According to rev-vdW-DF2, Al7Pt3MoW in P312 has a DOS within ~0.4 eV of EF of 0.431 states/eV per atom.
At the r²SCAN+rVV10 level, the CrB-type SrSi(001) surface (8.1 Å film) (remark: doubtful: it includes the strain energy of another functional's geometry) shows a surface energy of 0.82 J m-2.
At the PBE+D3(BJ) level, a sheet of 1T-HfS2 in P-3m1 (3 layers) shows an E_vac − E_VBM of 6.30 eV.
According to GGA-PBE, the (001) surface of tetragonal scheelite BiVO4 in I41/a (5.9 Å film) has an average nearest-neighbor distance of 1.825 Å, a slab thickness d between the centres of the outermost atoms of 4.645 Å and a smallest interatomic separation of 1.661 Å.
Experiment gives GaN (wurtzite, P63mc) an electron affinity of 4.1 eV (298 K). At the PBE0@PBE level, the β-GaN(110) surface (11.0 Å film) shows an electron affinity (EA) of 3.34 eV.
According to LDA, the NbAlO4(010) surface in Pnc2 (9.2 Å film) (remark: doubtful: it includes the strain energy of another functional's geometry) has a surface energy of 2.27 J m-2.
According to optB88-vdW, the YNaS2(11-20) surface in R-3m (6.0 Å film) (remark: doubtful: it includes the strain energy of another functional's geometry) has a surface energy of 1.11 J m-2.
According to PBE0@PBE, the (100) surface of BaZrO3 in I4/mcm (6.0 Å film) has an electron affinity (EA) of 0.72 eV.
At the r²SCAN+D3(BJ) level, the Ga3ScC3(11-20) surface in P-6m2 (8.6 Å film) (remark: doubtful: it includes the strain energy of another functional's geometry) shows a surface energy of 0.01 J m-2.
At the r²SCAN level, CaCu5-type Co5Gd shows a DOS within ~0.4 eV of EF of 1.087 states/eV per atom, a spin polarization near EF of -73.33 % and a max. atomic spin moment ms of 6.599 μ_B.
At the GGA-PBEsol level, the Pt2SSe2Te(010) surface in Cm (3.8 Å film) shows a surface energy of 0.61 J m-2.
According to GGA-PBEsol, ordered Cs0.5Rb0.5Cl in P4/mmm has a lattice parameter along the a axis of 5.645 Å and a cell parameter along the c axis of 3.992 Å.